[r2SCAN] Li4NCl (R-3m): ρ = 1.71 g/cm³, energy above the convex hull of competing phases = -7 meV atom⁻¹, cohesive energy (E_coh) = 3.07 eV per atom